Calculated properties

surface reaction Rh(acetylacetonate)* + O* → Rh* + CH3C(O)2CHC(CH3)O* on Rh(100), acac: acetylacetonate by RPBE//rev-vdW-DF2 -> E_TS − E_IS, with the reactants adsorbed separately as the initial state 1.43 eV